Computed values

With DFT-r2SCAN, we obtain for La3IrAg2 [Cmmm, no. 65] an average volume of lanthanum atoms by Bader partitioning of 23.0 Å^3, an average volume of iridium atoms by Bader partitioning of 29.6 Å^3 and an average volume of silver atoms by Bader partitioning of 28.5 Å^3.

With DFT-r2SCAN, we obtain for Ti2ReZn [P4/mmm, no. 123] an average volume of titanium atoms by Bader partitioning of 10.2 Å^3, an average volume of rhenium atoms by Bader partitioning of 22.4 Å^3 and an average volume of zinc atoms by Bader partitioning of 18.1 Å^3.